First-principles data

Calculations on an unsupported 3.11-nm-thick nanosheet with (10$\bar{1}$0) faces, made of Re (space group #194) (thickness 26 atomic layers, rhenium outermost on each face, cut 0.80 Å above the subsurface layer, 300 K, current flow in the [1$\bar{2}$10] direction, resolved by atomic-sphere projection) with r²SCAN yield a surface-state fraction G$_{SS}$/G of the ballistic conductance (states over 75% localised within 5 Å of the surface) of 12 %.